Calculated properties

Compound	Case	Theory	Remark	Isotropic hyperfine constant a(²⁹Si) [MHz]	²⁹Si anisotropic hyperfine parameter b (with A∥ = a + 2b) [MHz]
diamond cubic silicon	Sn on a lattice site adjacent to a Fe interstitial defect (Sn_Si–Fe_i), charge +1, spin 3/2, about C2v symmetry, nucleus: Si with 4 Si at 2.34 to 2.41 Å and 1 Fe at 2.77 Å, 2.77 Å from the atom with the most spin, mean of 4 alike	r2SCAN on HSE06 geometries	the isotropic part lacks core polarization	-4.54	-0.40